DFT results

## CoFe3O6 (P-1, no. 2)
HSE06 results
formation energy: -1.61 eV/atom